formula & symmetry & method & remark & result \\
\hline
TlAuSnTe2 & P2/c & r2SCAN+rVV10 & - & Te 5p-band center vs. E$_F$ (occupied states) -2.83 eV \\
monoclinic K$_3$NbO$_3$S & P2$_1$/m & r2SCAN+SOC & - & SOC-induced valence-band spin splitting 0.00 meV; valence-band spin-splitting coefficient α 0.00 eV Å; conduction-electron spin splitting 0.00 meV; spin-splitting coefficient α$_{CB}$ 0.00 eV Å \\
orthorhombic Y$_5$Rh$_6$In & Immm & DFT-r2SCAN & - & ε″ (interband, 3 eV) 9.9; ε″ (interband, 5 eV) 11 \\
orthorhombic TiVCr & Imma & DFT-r2SCAN & - & density of states at the Fermi energy 1.34 per eV per atom \\
Ag2Mn2TaS6 & C2/m & DFT-r2SCAN & - & Ag 4d orbital occupancy per atom 9.8; Ag 4d-band center vs. E$_F$ (occupied states) -3.78 eV; Mn 3d orbital occupancy per atom 5.3; Mn 3d-band center vs. E$_F$ (occupied states) -3.27 eV; Ta 5d orbital occupancy per atom 3.5; S 3p orbital occupancy per atom 4.8 \\
C12H18Cl3NO2Si2Ti & P-1 & r2SCAN+rVV10 & - & Si 3p orbital occupancy per atom 1.6; occupied Si 3p band center relative to the valence band maximum -3.94 eV; C 2p orbital occupancy per atom 3.1; occupied C 2p band center relative to the valence band maximum -4.02 eV; O 2p orbital occupancy per atom 4.1; occupied O 2p band center relative to the valence band maximum -5.06 eV \\
cubic HfTaMnFe & F$\bar{4}$3m & DFT-r2SCAN & - & second-order elastic constant C$_{11}$ 434 GPa; second-order elastic constant C$_{12}$ 106 GPa; second-order elastic constant C$_{44}$ 83.7 GPa \\
hexagonal MgCuP & P6$_3$mc & r2SCAN+SOC & - & SOC-corrected r2SCAN band gap 0.69 eV \\
monoclinic TlGeICl$_2$ & Cm & r2SCAN+rVV10 & - & electron band mass 0.15 mₑ \\
TaNi2TeSe2 & P21/m & r2SCAN+rVV10 & - & density of states at the Fermi energy 0.43 per eV per atom \\
monoclinic K$_3$Nd(PO$_4$)$_2$ & P2$_1$/m & DFT-r2SCAN & - & E$_f$ -2.81 eV/atom \\
orthorhombic Rb$_2$VCl$_6$ & Immm & r2SCAN+U+rVV10 & - & c-axis hole mass m$_h$,c 2.9 mₑ; hole effective mass along the a axis 3.6 mₑ; hole effective mass along [010] 5.3 mₑ \\
triclinic BaMoF$_6$ & P$\bar{1}$ & DFT-HSE06 & - & maximum absolute local magnetic moment on Mo (atomic-sphere integration) 1.09 Bohr magnetons \\
trigonal HfZrSnC & P$\bar{3}$m1 & DFT-r2SCAN & - & unsigned quadrupole coupling constant (QCC) of Zr 15.7 MHz; highest zero-field quadrupole resonance frequency of the Zr nuclei 4.72 MHz; EFG V$_{zz}$ (Sn) -29.8 ×10²¹ V/m²; Sn quadrupolar asymmetry parameter η$_Q$ 0.00 \\
monoclinic Ti$_5$Cu$_2$Ga$_5$ & C2/m & DFT-r2SCAN & - & volume per atom 15.2 Å³/atom \\
Sr2Co2O5 & P1 & r2SCAN+U shifted to the HSE06 gap & - & n(589 nm) nearly ⊥ ab 2.42; n(589 nm) at 23° from the a axis 3.01; refractive index at 589 nm in a direction 25° from the b axis 3.17 \\
trigonal InGaTe & P3m1 & r2SCAN+rVV10 & - & unsigned quadrupole coupling constant (QCC) of Ga 4.52 MHz; highest zero-field quadrupole resonance frequency of the Ga nuclei 2.26 MHz; EFG V$_{zz}$ (Te) 4.68 ×10²¹ V/m²; Te quadrupolar asymmetry parameter η$_Q$ 0.00 \\
tetragonal Mg$_2$AgGe$_2$ & P4/mbm & DFT-r2SCAN & - & average QTAIM atomic volume of Mg 6.8 Å^3; average QTAIM atomic volume of Ag 24.5 Å^3; average QTAIM atomic volume of Ge 28.8 Å^3 \\
MgSO4·4H2O & P21/c & r2SCAN+rVV10 & - & electron band mass 0.52 mₑ \\
Y4Si3 & I-43d & DFT-r2SCAN & - & ε″ (interband, 0.5 eV) 16; ε″ (interband, 0.75 eV) 22; ε″ (interband, 1 eV) 29; ε″ (interband, 1.25 eV) 36; ε″ (interband, 1.5 eV) 23; ε″ (interband, 2 eV) 16 \\
ZrTaN3 & Pnma & DFT-r2SCAN & - & volume per atom 10.7 Å³/atom \\
orthorhombic potassium lutetium double molybdate (KLuMo$_2$O$_8$) & Pbcn & DFT-r2SCAN & - & Mo 4d orbital occupancy per atom 3.4; occupied Mo 4d band center relative to the valence band maximum -3.86 eV; O 2p orbital occupancy per atom 4.8; occupied O 2p band center relative to the valence band maximum -2.13 eV \\
Mg2CoRh9 & P4/mmm & DFT-r2SCAN & - & Co 3d partial density of states at the Fermi level per eV per Co atom 1.22; Rh 4d partial density of states at the Fermi level per eV per Rh atom 0.94 \\
hexagonal TiAuZn$_4$ & P6/mmm & DFT-r2SCAN & - & slope of ln(magnetic moment) vs. ln(volume) 5.40; hydrostatic bulk modulus 117 GPa \\
Hf2Pd3Ag & P4mm & DFT-r2SCAN & metallic, and in good metals electrons carry most of the heat & κ$_{el}$ at room temperature from the Wiedemann–Franz relation 81 W/m·K; B/G 2.58; P-wave velocity V$_P$ 4.41 km/s; S-wave velocity V$_S$ 2.23 km/s; average speed of sound 2.50 km/s; Debye temperature 289 K; κ$_L$,min 0.74 W/m·K \\
monoclinic YNi$_3$Si$_2$ & C2/m & DFT-r2SCAN & - & average Y Bader charge 1.72 e; average Ni Bader charge -0.51 e; average Si Bader charge -0.10 e \\
Ac4AuS7 & C2/m & r2SCAN+rVV10 & - & plasma frequency ω$_p$ 2.15 eV; r.m.s. Fermi speed 11.8 ×10⁵ m/s; ρλ 125 ×10⁻¹⁶ Ω m²; minimum plasma frequency 0.03 eV; ω$_p$,max 3.73 eV; ρλ product along the best axis 41.7 ×10⁻¹⁶ Ω m² \\
cubic YAu$_2$Cd & Fm$\bar{3}$m & DFT-r2SCAN & - & Y 4d orbital occupancy per atom 2.4; Y 4d-band center vs. E$_F$ (occupied states) -2.82 eV; Au 5d orbital occupancy per atom 9.7; Au 5d-band center vs. E$_F$ (occupied states) -4.80 eV; Cd 4d orbital occupancy per atom 10; Cd 4d-band center vs. E$_F$ (occupied states) -9.15 eV \\
In$_3$K$_2$RbI$_6$ & C2/m & r2SCAN+rVV10 & - & Rb 4p orbital occupancy per atom 6.0; occupied Rb 4p band center relative to the valence band maximum -10.49 eV; K 3p orbital occupancy per atom 6.0; occupied K 3p band center relative to the valence band maximum -13.40 eV; In 5s orbital occupancy per atom 2.0; occupied In 5s band center relative to the valence band maximum -2.56 eV \\
orthorhombic MnFeB$_2$ & Pmn2$_1$ & DFT-r2SCAN & - & B$_0$ 226 GPa \\
Ga2TeSeS & Cc & r2SCAN+rVV10 & - & G-modulus 20.0 GPa; Young's modulus (Y) 50.2 GPa; Poisson's ratio 0.26; theoretical density 4.86 g/cm³; hydrostatic bulk modulus 30.7 GPa; universal anisotropy index A^U 0.96 \\
tetragonal Pd$_5$ZnP & P4/mmm & DFT-r2SCAN & - & product of resistivity and electron mean free path along the least favourable axis 18.0 ×10⁻¹⁶ Ω m² \\